| crystal | space group | case | experimental value | method | remark | result |
|---|---|---|---|---|---|---|
| Ir in place of one Sc atom 0.2 Å below the Al/Sc-terminated Al3Sc(111) surface | - | - | - | BEEF-vdW on rescaled rev-vdW-DF2 geometries | the same calculation in rev-vdW-DF2 missed its lab check on pure metals | reaction energy ΔE for host + Ir(s) → Ir-substituted host + Sc(s) 0.25 eV; impurity segregation energy, E(this site) − E(same site type 4.9 Å deep) -1.04 eV |
| polar o-phase (Pca21) Hf₀.₅Zr₀.₅O₂ (001) film with 8 layers of metal ions and vacuum on both sides | - | P along c, Hf and Zr ordered on alternate planes, 1×2 in-plane supercell, transfer of 1 O²⁻ per 53 Å² from the negative side to the positive side | - | LDA on r²SCAN+rVV10 geometries | not checked against measurements; rough, as the bare film leaves this phase | energy change relative to the bare film per pair of surface charges added (negative = favorable) 0.822 eV |
| a free-standing (100) film of 2 cation layers cut from polar orthorhombic (Pca21) HfO2 | - | polar axis c, with 2 × (O replaced by 2 F) on each face per 25 Å² cell | - | LDA on r²SCAN+rVV10 geometries | not checked against measurements; rough, as the bare film leaves this phase | formation energy of the F-substituted slab from the clean slab and HF with loss of H₂O, per O replaced by 2 F (negative if favourable) -2.227 eV |
| platinum silicide | Pnma, #62 | randomly distributed O interstitials, 3.0 defects per 100 lattice sites, static lattice, directionally averaged | - | r²SCAN + Kubo-Greenwood on PBEsol geometries | not checked against measurements; the perfect host distorts too; part may come from the host's own distortion; many defects may have changed form on relaxing | residual resistivity ρ_0 112 μΩ·cm; ρ_res/c (c = defect concentration) 37 μΩ cm per % of sites |
| isolated neutral S–Hf atom pair | - | lowest state found, impact parameter b = 0, vs. E_cm | - | scalar-relativistic PBE0 | not checked against measurements | closest-approach distance at 1000 eV 0.575 Å; closest-approach distance at 3000 eV 0.4063 Å |
| reaction Zn(C2H5)(dmap)* → Zn(C2H5)* + dmap* on Cu(111) | - | dmap: 1-dimethylamino-2-propoxide | - | rev-vdW-DF2 | this method puts whole depositions too far uphill | ΔE_r (each adsorbed species calculated separately) -0.21 eV |
| amorphous InGaZnO₄ with a low mass density of 5.24 g cm⁻³ | - | Ga atom (bonded to 4 O; to 5 O without the defect; 2.85 Å from the defect) at an O vacancy holding two H (charge +2; as one H on metal and a hydroxyl; the missing O was bonded to 2 In and 1 Ga; nearest metals Ga at 1.8 Å, In at 2.3 Å, In at 2.4 Å, Ga at 3.2 Å and In at 3.4 Å) | - | LAK on r²SCAN geometries | such values missed their lab check; a learned potential made the glass | ⁷¹Ga quadrupolar coupling constant C_Q 27.4 MHz |
| (2×1)-reconstructed Si(100) carrying one Cl on every dimer atom | - | etch step (*Si)2(*SiCl)SiCl + HCl(g) → (*Si)(*SiCl)SiCl2 + *SiH (HCl breaking the Si-Si back bond), 1.18 nm² supercell | - | transition-state theory on HSE06-D3(BJ)//r²SCAN+rVV10 | r2SCAN+rVV10 missed its lab check on barriers | log10(rate/s⁻¹) per free site, from the gas at 1 Torr and 25 °C -22.9; log10(rate/s⁻¹) per free site, from the gas at 1 Torr and 250 °C -11.8; log10(rate/s⁻¹) per free site, from the gas at 1 Torr and 600 °C -5.9; log10 of the rate constant (s⁻¹) from the adsorbed state at 25 °C -16.7; log10 of the rate constant (s⁻¹) from the adsorbed state at 250 °C -4.9 |
| amorphous SiO2 with 4.1 OH per nm² | - | reaction [C2H3O2]* + MoOF4 → F* + [C2H3O2]MoOF3 at a full inhibitor layer of acetic acid (bound by AcOH + OH* → C2H3O2* + H2O; 3.4 per nm²), 1.45 nm² cell, gas at 10 Pa | - | transition-state theory on optB88-vdW//r²SCAN+rVV10 | not checked against measurements; from a constrained structure, not a true saddle; one patch of a glass that a learned potential made; the slab has a lower form; with estimated vibrations | activation energy for reaction out of the adsorbed state from the Arrhenius equation at 400 °C 0.68 eV; decadic logarithm of the rate coefficient in s⁻¹ for reaction out of the adsorbed state at 400 °C 8.2; log10(k_−1/s⁻¹) for the reverse step at 400 °C 7.0; log10 of the reaction probability per surface collision at 400 °C -1.7 |
| EtOH adsorbed on Si0.5Ge0.5(100)-(2×1), with one H on each dimer atom | - | associative (non-dissociative) adsorption at 0.82 nm⁻² | - | r²SCAN+rVV10 | one random arrangement of the alloy | sum of the net atomic Bader charges over the adsorbate -0.02 e; change in vacuum level on adsorption -0.36 eV |
| solution-phase reaction H₂O + GeF₃(SnH₃) → GeF₃(OH) + SnH₄ (solvent: water) | - | 1 mol dm⁻³ in pure water, undissociated forms, no explicit solvent | - | ωB97M-V/C-PCM//B3LYP-D4 | checked against only a few measurements | reaction Gibbs energy Δ_rG at 25 °C 32.6 kJ mol⁻¹ |
| interstitial Na in amorphous Na₂Si₂O₅ | - | E_F at midgap | - | r2SCAN meta-GGA | not checked against measurements; a learned potential made the glass | most stable charge state 1 e |
| Cl-adsorbed Ag(100) (θ = 6.0 Cl/nm², initially adsorbate-free surface) | - | 1.33 nm² supercell | - | r²SCAN+rVV10 | from a provisional projection | Cl-Ag ICOHP (avg.), added Cl attached to 4 Ag -0.75 eV; mean BO(Cl–Ag) by ICOBI, added Cl bonded to 4 Ag 0.13 |
| Al(Me-amd) adsorbed on Al/Ni-terminated NiAl(110) | - | Me-amd: N,N'-dimethylacetamidinate | - | rev-vdW-DF2 | - | Bader net charge Q_ads 0.99 e; work function change upon adsorption at one adsorbate per 0.94 nm² -1.74 eV; ω_max of the adsorbate (harmonic) 3058 1/cm |
| amorphous Si3N4 with 4.3 NH2 and 4.3 NH per nm² | - | reaction Ru(chd)(CO)3 → Ru(chd)(CO)2* + CO (Ru(chd)(CO)3 = tricarbonyl(1,3-cyclohexadiene)ruthenium) at a full inhibitor layer of acetylacetone (enol) (bound by Hacac + NH2* → C5H7O2* + NH3; 3.4 per nm²), less one molecule per cell,, 1.16 nm² cell | - | HSE06-D3(BJ)//r²SCAN+rVV10 | not checked against measurements; its edge-sharing tetrahedra may be unusually reactive; one patch of a glass that a learned potential made; the slab has a lower form | ΔE_rxn (separated reactants → adsorbed products) 1.76 eV; energy of the separated products relative to the separated reactants 1.56 eV |
| amorphous In-Ga-Zn-O (In:Ga:Zn = 3:2:1) | - | O atom (bonded to 1 In and 2 Ga; 3.03 Å from the defect) at an O vacancy holding one H (charge +1; as H on metal; the missing O was bonded to 3 In and 1 Ga; nearest metals Ga at 2.1 Å, In at 2.2 Å, In at 2.3 Å, In at 2.6 Å and Zn at 3.6 Å) | - | HSE06 on r²SCAN geometries | such values missed their lab check; a learned potential made the glass | ¹⁷O QCC (C_Q) 6.42 MHz |
| initial complex of PtCl₂(CO)₂ with BH₃ on the gas-phase ligand-exchange pathway to PtHCl(CO)₂ + BH₂Cl | - | calculated as a singlet | - | ωB97X-D3(BJ) | - | molar entropy at 298 K and 1 bar referenced to the isolated reactants -134.4 J/(mol K); Hirshfeld partial charge summed over the first reactant's atoms 0.36 e |
| aluminum | Fm3̄m, #225 | Hf on a lattice site (Hf_Al) | - | LAK + defect scattering theory | - | dρ_0/dc (c → 0) 6.17 μΩ cm per at.% |
| breaking of the Si-O bond in a cluster model of SiO₂, Si(OSiH₃)F₂-OSiH₃, on reaction with F⁻ in the aqueous phase | - | 3 additional explicit water molecules, 1 M etchant, associative mechanism | - | ωB97M-V/SMD//B3LYP-D4 | this method missed its lab check; the change with temperature is unreliable | Gibbs free energy barrier at 80 °C (largest rise from the reactants or any preceding minimum) 62.4 kJ mol⁻¹; log10 of the Eyring rate constant per bond (s⁻¹) at 80 °C and 1 M etchant 3.6 |
| isolated Ru adatom at the B step of Ru(0001) (triangular microfacet) whose edge row has Co in every third site | - | - | - | transition-state theory on PBEsol | the same calculation in r2SCAN+rVV10 missed its lab check on barriers; functionals disagree on its spin; the added element's arrangement is assumed | periphery-diffusion hopping rate per path along the foot of the step at 25 °C 12 s⁻¹; periphery-diffusion hopping rate per path along the foot of the step at 100 °C 2000 s⁻¹; periphery-diffusion hopping rate per path along the foot of the step at 250 °C 670000 s⁻¹; periphery-diffusion hopping rate per path along the foot of the step at 400 °C 1.7e+07 s⁻¹ |
| reaction Ni(tmeda)* → Ni* + tmeda* on Ni(111) | - | tmeda: tetramethylethylenediamine | - | harmonic transition-state theory on optB88-vdW//rev-vdW-DF2 | the same calculation in rev-vdW-DF2 missed its lab check on barriers; DFT didn't follow the whole path | decadic logarithm of the forward rate coefficient in s⁻¹ at 200 °C -3.2; decadic logarithm of the forward rate coefficient in s⁻¹ at 300 °C -0.4; decadic logarithm of the forward rate coefficient in s⁻¹ at 400 °C 1.6; log10 of the site-normalized backward rate constant in s⁻¹ at unit coverages, 300 °C 8.7 |
| O vacancy with added 2 H near the interface of HfO2 on Si(001) | - | 0.3 Å into the amorphous HfO2 from interface 1, the upper (001) face of Si against HfO2 | - | TASK | one site in one model; shallow levels aren't counted; the passivant doesn't stay bonded at the defect; its depth differs with its charge | thermodynamically stable charge state with the Fermi level at the Si valence band maximum 2 e; stable charge state at the Si CBM 0.00 e |
| amorphous In-Ga oxide (In:Ga = 1:1) | - | In atom (bonded to 5 O; 2.78 Å from the defect) at interstitial H (charge +1; as a hydroxyl; nearest metals In at 2.7 Å, In at 2.7 Å, Ga at 2.8 Å, In at 2.8 Å and In at 2.9 Å) | - | r2SCAN meta-GGA | not checked against measurements; a learned potential made the glass; includes a lasting rearrangement of the glass; without the cell's charged background, about 0.2 eV higher per unit of positive charge; with the core hole its sign may differ | initial-state contribution to the In 1s binding energy shift from the average over In atoms in the defect-free film -0.27 eV; In 1s binding energy shift in the initial-state approximation, relative to the same atom without the defect 0.21 eV |
| polar o-phase (Pca21) Hf₀.₅Zr₀.₅O₂ (111) layer between two grounded Al (111) contacts | - | 6 cation layers, ordered cation arrangement, fcc aluminum pseudomorphic to the film, single ferroelectric domain, abrupt junctions, P relative to centrosymmetric cubic fluorite | - | LDA on r²SCAN+rVV10 geometries | the same calculation in r2SCAN+rVV10 missed its lab check; includes any change in the interface's bonding | n-type SBH difference between polarization states (away from minus toward the electrode) -0.10 eV |
| solid Sn(C9H18NO)(hmds) (C9H18NO has SMILES CC(C)(C)N=C([O-])C(C)(C)C) | - | P21/c molecular crystal with 4 formula units in the primitive unit cell | - | r²SCAN+rVV10//rev-vdW-DF2 | the same calculation in rev-vdW-DF2 missed its lab check on differences between like compounds | static sublimation energy without vibrational contributions 122.4 kJ mol⁻¹; Δ_subH at 298 K (approximated by static Δ_subE − 2RT) 117.5 kJ mol⁻¹ |
| Hf₀.₅Zr₀.₅O₂ in the tetragonal P42/nmc structure with Al replacing 6.25% of the cations, charge-balanced by vacancies on 1.56% of the O sites | - | film constrained in plane to the (111) net of the polar phase, biaxially strained by +2%, own lowest-energy orientation, alloy modeled by one Hf₁₅Zr₁₅Al₂O₆₃ SQS | - | DFT (PBEsol) | the same calculation in r2SCAN+rVV10 missed its lab check; the tetragonal cell is distorted, and is tetragonal only on average | orientationally averaged static dielectric constant, clamped cell 43.8; static permittivity normal to the film at fixed strain, with its fourfold axis at about 55° to the film's normal 37.7; lowest eigenvalue of the clamped static dielectric tensor 19.5; intermediate principal static dielectric constant (strain-clamped) 43.9; highest principal static relative permittivity at constant strain 68.1 |
| Rh₃Hf | Pm3̄m, #221 | single-crystalline, specularity parameter p = 0, average over crystal orientations | - | PBEsol + a Boltzmann size-effect model | not checked against measurements; its bulk resistivity comes from a calculation that missed its lab check | electrical resistivity as a 5 nm thin film at 295 K 18.5 μΩ·cm; electrical resistivity as a 10 nm thin film at 295 K 14.8 μΩ·cm; electrical resistivity as a 20 nm thin film at 295 K 12.9 μΩ·cm; electrical resistivity as a 50 nm thin film at 295 K 11.8 μΩ·cm |
| aluminum nitride | - | H interstitial defect complexed with a vacant N site (Hᵢ–Va_N), charge -1, spin 1/2, about C1 symmetry, nucleus: Al with 4 N at 1.87 to 1.89 Å, 3.08 Å from the atom with the most spin | - | HSE06 hybrid DFT | the isotropic part lacks core polarization | smallest-magnitude principal component of A(²⁷Al) 18.2 MHz; principal ²⁷Al hyperfine coupling of second-largest magnitude 18.4 MHz; largest-magnitude principal value of the ²⁷Al hyperfine tensor 23.5 MHz |
| the gas-phase dissociation C2H5I → CH2I + CH3 | - | parent molecule: iodoethane | - | B2GP-PLYP-D3(BJ)//ωB97X-D3(BJ) | not checked against measurements | bond strength (BDE, 0 K) 3.73 eV |
| Ir | Fm-3m | (465) surface, unreconstructed, vicinal to (111) | Ir (fcc, Fm-3m): work function 5.27 eV | RPBE on rescaled PBEsol geometries | not checked against measurements | E_vac − E_F 5.15 eV |
| the gas-phase dissociation Al(vinyl)Cl⁺ → AlCl + C2H3⁺ | - | - | - | ωB97M-V//ωB97X-D3(BJ) | not checked against measurements | energy change on dissociation at 0 K 3.25 eV |
| O vacancy close to the GaN(0001)/Al₂O₃ interface | - | 1.1 Å into the amorphous Al2O3 from interface 1, the Ga face, (0001), of GaN against Al2O3, total charge 0, reaction: the O vacancy + H2 → 2 H on its cations | - | r2SCAN meta-GGA | one path at one site in one model; not checked against measurements | formation energy of the initial state from the neutral site and gas-phase H₂ 0.80 eV; saddle-point energy relative to the neutral site and H₂ at infinite separation 1.20 eV; relative energy of the final state (zero: separated neutral site and H₂ gas molecule) -0.62 eV |